Computed values

[DFT-r2SCAN] Pb2SSe, sheet, +2% uniaxial strain in its plane, at right angles to a shortest lattice vector (remark: doubtful): conduction band minimum below the vacuum level = 2.8 eV
[DFT-PBE] Sn₃ZrS₇Se, two-dimensional crystal: conduction band minimum below the vacuum level = 5.9 eV
[DFT (LDA)] WS₂ (tungsten disulfide), two-dimensional crystal, in-plane εxx = εyy = +2.4%: conduction band minimum below the vacuum level = 4.4 eV
[DFT-PBEsol] PtSe2, sheet, -2.4% uniaxial strain in its plane, at right angles to a shortest lattice vector: conduction band minimum below the vacuum level = 4.3 eV
[HSE06@PBE] MoSSe, two-dimensional crystal, in-plane εxx = εyy = -1.5%: conduction band minimum below the vacuum level = 3.5 eV
[DFT-HSE06] InScSe₂Te, two-dimensional crystal (remark: doubtful): conduction band minimum below the vacuum level = 4.5 eV
[RPBE] WMoTe4, sheet, +2% biaxial strain in its plane: conduction band minimum below the vacuum level = 3.8 eV
[rSCAN] GaSe (gallium selenide), two-dimensional crystal: conduction band minimum below the vacuum level = 3.7 eV